Computed values

HSE06 run on LaTa4O12 [Im-3m], Nb at the Ta position (Nb_{Ta}), 1 in 8 finished: density of electronic states g(E) within roughly 0.4 eV on either side of the Fermi level = 0.262 states/eV per atom
HSE06 run on Pt2Cu3 [Pm], neutral Cu vacancy (V_{Cu}) (site 5 of 6), 30-atom cell finished: density of electronic states g(E) within roughly 0.4 eV on either side of the Fermi level = 0.364 states/eV per atom
r2SCAN+SOC run on gamma′-TaCo3, Al at the Ta position (Al_{Ta}), 1 in 8 finished: density of electronic states g(E) within roughly 0.4 eV on either side of the Fermi level = 0.898 states/eV per atom
r2SCAN run on Mg2YGe2 [I4/mmm], La at the Y position (La_{Y}), 1 in 5 finished: density of electronic states g(E) within roughly 0.4 eV on either side of the Fermi level = 0.385 states/eV per atom
BEEF-vdW run on SnTe5 [Cmcm] finished: density of electronic states g(E) within roughly 0.4 eV on either side of the Fermi level = 0.648 states/eV per atom
r2SCAN run on LaMn2Rh3 [P6/mmm] finished: density of electronic states g(E) within roughly 0.4 eV on either side of the Fermi level = 0.676 states/eV per atom, spin polarisation in the vicinity of the Fermi level = 10.74 %, largest local magnetic moment (spin contribution) = 3.753 μ_B
HSE06 run on MgGa3 [I4/mmm], neutral Mg vacancy, 36-atom cell finished: density of electronic states g(E) within roughly 0.4 eV on either side of the Fermi level = 0.343 states/eV per atom
BLYP run on Nb13Rh3 [Amm2], Ag at the Rh position (Ag_{Rh}) (next to 12 Nb and 2 Rh), 1 in 6 finished: density of electronic states g(E) within roughly 0.4 eV on either side of the Fermi level = 0.881 states/eV per atom
OFR2 run on SrNi2Ge [P63/mmc] finished: density of electronic states g(E) within roughly 0.4 eV on either side of the Fermi level = 0.613 states/eV per atom
r2SCAN+SOC run on Zr2TiC2 [C2/m] finished: density of electronic states g(E) within roughly 0.4 eV on either side of the Fermi level = 0.441 states/eV per atom
PBEsol run on TaRhNi4 [F-43m], neutral Rh-on-Ni antisite defect (Rh_{Ni}), 24-atom cell finished: density of electronic states g(E) within roughly 0.4 eV on either side of the Fermi level = 1.108 states/eV per atom
LDA+SOC run on Ti2CSb [R-3m], N at the C position (N_{C}), 1 in 7 finished: density of electronic states g(E) within roughly 0.4 eV on either side of the Fermi level = 0.826 states/eV per atom
HISS run on ordered SrAg2Sb0.5As1.5 [C222], Sn at the As position (Sn_{As}) (8-fold site), 1 in 9 finished: density of electronic states g(E) within roughly 0.4 eV on either side of the Fermi level = 0.195 states/eV per atom
GAM run on beta-W finished: density of electronic states g(E) within roughly 0.4 eV on either side of the Fermi level = 0.396 states/eV per atom
PBEsol run on TiCrC2 [P63/mmc], neutral C vacancy (V_{C}), 32-atom cell finished: density of electronic states g(E) within roughly 0.4 eV on either side of the Fermi level = 0.372 states/eV per atom
AM05 run on GaAl3N3As [P3m1], neutral As vacancy, 32-atom cell finished: density of electronic states g(E) within roughly 0.4 eV on either side of the Fermi level = 0.137 states/eV per atom